First-principles data

When Ba3SrAsSbBr2 [Pm] is calculated with r2SCAN meta-GGA, the volume per atom is 40 Å³ per atom.